Formula	System	Method	Smallest Ag-N interatomic distance, central atom to ligand [Å]	Largest Ag-N separation between central Ag and a ligand N [Å]	q(Ag) of the central atom, IAO [e]	Q_Bader of the central Ag [e]
gaseous Ag(iPr-amd)	iPr-amd: N,N'-diisopropylacetamidinato	PBE0-D3(BJ)	2.246	2.257	0.60	0.54